Simulation summary

ordered InAs0.5Sb0.5 in R-3m, #166 / DFT-PBE / density of states N(E) averaged over approximately EF ± 0.4 eV 0.533 states/eV per atom
LuF3 (lutetium fluoride) in P-3m1, #164, (11-20) surface plane, 7.7 Å slab / HSE06@PBE / E_vac − E_VBM 10.93 eV